Computed values

Task: estimate the PBE0-D3(BJ)/SMD//B3LYP-D4 result for the aqueous cleavage of the Si-O bond of Si(OH)F2-OSi(OH)3 (a cluster model of SiO2) by HF2⁻ with NH4⁺ (3 further explicit waters, etchant at 1 mol/L, its parts already together, associative path) (remark: this method missed its lab check; in ωB97M-V/SMD it lies below a neighboring minimum, so is no barrier from that side).
Answer: free energy of the H-transfer transition state TS3 relative to the isolated reactants at 25 °C 2.8 kJ/mol

Task: estimate the PBE0-D3(BJ)/SMD//B3LYP-D4 result for Si-N bond scission by aqueous H$_3$PO$_4$ in Si(OH)F$_2$-NHSiH$_3$ (a model cluster for Si3N4) (3 further explicit waters, etchant at 1 mol/L, associative path) (remark: this method missed its lab check; no saddle was found, so a constrained structure stands in for it).
Answer: G$_{rel}$ of the 3rd TS (Si-N bond-breaking step, T = 25 °C, zero at isolated reactants) 14.9 kJ/mol

Q: What does PBE0-D3(BJ)/SMD//B3LYP-D4 give for the aqueous cleavage of the Si-N bond of SiF3-NHSiH3 (a cluster model of silicon nitride) by HF2⁻ (no further explicit waters, etchant at 1 mol/L, associative path) (remark: this method missed its lab check; no saddle was found, so a constrained structure stands in for it; with so few waters the separated reactants lie too high, so the etchant seems too reactive)?
A: The G$_{rel}$ of the 3rd TS (Si-N bond-breaking step, T = 25 °C, zero at isolated reactants) is -56.5 kJ/mol.

Q: What does ωB97M-V/C-PCM//B3LYP-D4 give for the aqueous cleavage of the Si-O bond of SiF3-OSi(OH)3 (a cluster model of SiO2) by H3PO4 with H3O⁺ (3 further explicit waters, etchant at 1 mol/L, its parts already together, associative path) (remark: this method missed its lab check; in ωB97M-V/SMD it lies below a neighboring minimum, so is no barrier from that side; a structure keeps a stray imaginary mode; the vibrations don't confirm a saddle)?
A: The free energy of the H-transfer transition state TS3 relative to the isolated reactants at 25 °C is 44.0 kJ/mol.

Q: What does ωB97M-V/C-PCM//B3LYP-D4 give for the aqueous cleavage of the Si-N bond of Si(NH2)2-NH in the ring Si(NH2)2NH(SiH2NH) (a cluster model of silicon nitride) by F⁻ (3 further explicit waters, etchant at 1 mol/L, associative path) (remark: this method missed its lab check; in ωB97M-V/SMD it lies below a neighboring minimum, so is no barrier from that side)?
A: The Gibbs energy ΔG at 25 °C of transition state 3 (silicon–nitrogen bond cleavage accompanied by hydrogen transfer) referenced to infinitely separated reactants is 23.4 kJ/mol.

Q: What does r2SCAN-D4/SMD//B3LYP-D4 give for the aqueous cleavage of the Ge-Ge bond of Ge(GeH3)(OH)2-GeH3 (a cluster model of germanium) by H3PO4 (3 further explicit waters, etchant at 1 mol/L, associative path) (remark: this method missed its lab check; in ωB97M-V/SMD it lies below a neighboring minimum, so is no barrier from that side)?
A: The Gibbs free energy of TS3 (2 H transfers) relative to the separated reactants at 25 °C is 101.3 kJ/mol.

Q: What does ωB97M-V/C-PCM//B3LYP-D4 give for Si nitride Si-N bond cleavage by HF + H$_3$O⁺ (Si(NHSiH$_3$)(NH$_2$)$_2$-NHSiH$_3$ cluster, water as solvent) (3 further explicit waters, etchant at 1 mol/L, its parts already together, associative path) (remark: this method missed its lab check; in ωB97M-V/SMD it lies below a neighboring minimum, so is no barrier from that side)?
A: The free energy of the H-transfer transition state TS3 relative to the isolated reactants at 25 °C is -68.3 kJ/mol.

Task: estimate the PBE0-D3(BJ)/SMD//B3LYP-D4 result for Si-O bond breaking by HF(aq) in SiO$_2$ modeled as a SiF$_3$-OSi(OH)$_2$F cluster (3 further explicit waters, etchant at 1 mol/L, associative path) (remark: this method missed its lab check; in ωB97M-V/SMD it lies below a neighboring minimum, so is no barrier from that side).
Answer: free energy of the H-transfer transition state TS3 relative to the isolated reactants at 25 °C 10.2 kJ/mol